Task: estimate the r2SCAN result for HfAsN3 (C2/m, no. 12).
Answer: computed energy band gap 1.32 eV

Task: estimate the r2SCAN+rVV10 result for Rb4CuPdS4 (C2/m, no. 12).
Answer: computed energy band gap 0.07 eV

Q: What does HSE06 give for Fr2Te (P63/mmc, no. 194)?
A: The computed energy band gap is 2.00 eV.

Task: estimate the HSE06 result for nickel(II) carbonate (P6322, no. 182).
Answer: computed energy band gap 4.41 eV

Q: What does r2SCAN+rVV10 give for Cs4CuGaSe4 (I222)?
A: The computed energy band gap is 1.79 eV.

Task: estimate the HSE06 result for CaNb2O4 (Pbcm, no. 57).
Answer: computed energy band gap 2.14 eV

Task: estimate the r2SCAN+rVV10 result for Zn3NiS5 (Cmc21, no. 36).
Answer: computed energy band gap 1.34 eV

Q: What does r2SCAN give for Li5VP3 (Imm2, no. 44)?
A: The computed energy band gap is 0.16 eV.

Task: estimate the r2SCAN result for RbFeSe2 (C2/c, no. 15).
Answer: computed energy band gap 1.08 eV

Q: What does HSE06 give for ScAl3C3 (P63/mmc)?
A: The computed energy band gap is 0.73 eV.

Q: What does r2SCAN give for GaSiO2(BO3) (P21, no. 4)?
A: The computed energy band gap is 3.75 eV.

Task: estimate the r2SCAN result for Ca2La3V3O13 (P63/m).
Answer: computed energy band gap 0.00 eV

Task: estimate the r2SCAN result for Ta2Ga4Ge (Cmcm, no. 63) (nonmagnetic calculation).
Answer: computed energy band gap 0.00 eV

Task: estimate the HSE06+D3 result for AuRuF7 (P21/c, no. 14).
Answer: computed energy band gap 2.27 eV

Q: What does HSE06 give for Na4MgWO6 (C2/m)?
A: The computed energy band gap is 4.33 eV.

Task: estimate the r2SCAN result for Mn3Zn2Ge5 (P212121).
Answer: computed energy band gap 0.00 eV

Task: estimate the HSE06 result for MgCd2TeSe2 (I-4m2).
Answer: computed energy band gap 1.84 eV

Q: What does r2SCAN+rVV10 give for In2CrTe6 (P-1)?
A: The computed energy band gap is 0.31 eV.

Q: What does r2SCAN give for Sc2SbSe (Pmmn, no. 59)?
A: The computed energy band gap is 0.00 eV.

Task: estimate the r2SCAN+rVV10 result for Ge2Si3Se5 (P21).
Answer: computed energy band gap 1.15 eV

Task: estimate the r2SCAN result for Fe2CuGe (P-3m1).
Answer: computed energy band gap 0.00 eV

Q: What does HSE06 give for CaLaCuMnO6 (Pc, no. 7)?
A: The computed energy band gap is 1.86 eV.

Q: What does r2SCAN give for Zn2ZrO4 (Pbcn)?
A: The computed energy band gap is 3.12 eV.

Task: estimate the HSE06 result for Zr2N2Te (P-3m1, no. 164).
Answer: computed energy band gap 0.00 eV